PBE run on ZrPt3 (P63/mmc) (remark: doubtful: it includes the strain energy of another functional's geometry) finished: E_form = -1.02 eV/atom